Formula; Space group; System; Functional; Remark; Hydrostatic strain-induced shift in formation energy at ΔV/V = -1.5% [meV]; Hydrostatic strain-induced shift in formation energy at ΔV/V = +1.5% [meV]; Strain-induced change in formation energy, (001) biaxial strain of -2% [meV]; Strain-induced change in formation energy, (001) biaxial strain of +2% [meV]; Formation energy change ΔE_form (uniaxial stress ∥ [100], -1% strain) [meV]; Formation energy change ΔE_form (uniaxial stress ∥ [100], +1% strain) [meV]
hcp Co; P63/mmc; Hf on Co's site; RPBE; this method missed its lab check; 173; -168; 310; -292; 43; -42